Computed values

DFT-r2SCAN predicts that Pd5Ni7 (C2/m) has an average DOS within approximately ±0.4 eV of the Fermi level of 0.991 states/eV per atom, a spin polarisation of the electronic states near the Fermi level of -72.26 % and a maximum site-projected spin moment of 1.010 Bohr magnetons.
DFT-PBEsol predicts that CaFe2PSi (I4mm, no. 107) has an average DOS within approximately ±0.4 eV of the Fermi level of 0.783 states/eV per atom.
HISS gives neutral Va_Se in Pd5SeSn (P4/mmm, no. 123) (28 atoms/cell) an average DOS within approximately ±0.4 eV of the Fermi level of 0.325 states/eV per atom.
HSEsol gives neutral Va_S (3-fold site) in Rh3S8 (R-3, no. 148) (33 atoms/cell) an average DOS within approximately ±0.4 eV of the Fermi level of 0.194 states/eV per atom.
DFT-PBEsol gives a neutral Ga vacancy (next to 4 N) in InGa2N2As (Imm2) (30-atom cell) an average DOS within approximately ±0.4 eV of the Fermi level of 0.168 states/eV per atom.
HSE03 predicts that Al3CoCu (R3m, no. 160) has an average DOS within approximately ±0.4 eV of the Fermi level of 0.314 states/eV per atom, a spin polarisation of the electronic states near the Fermi level of -18.66 % and a maximum site-projected spin moment of 1.868 Bohr magnetons.
DFT (LDA) predicts that Cd_Ir (site 1 of 2) in FeIr3 (P4/mmm, no. 123) (substituted fraction x = 1/24) has an average DOS within approximately ±0.4 eV of the Fermi level of 1.068 states/eV per atom, a total magnetic moment per cell of 0.002 Bohr magnetons and a maximum site-projected spin moment of 2.351 Bohr magnetons.
DFT-HSE06 predicts that In_Mg in MgRhSb (F-43m, no. 216) (substituted fraction x = 1/8) has an average DOS within approximately ±0.4 eV of the Fermi level of 0.468 states/eV per atom.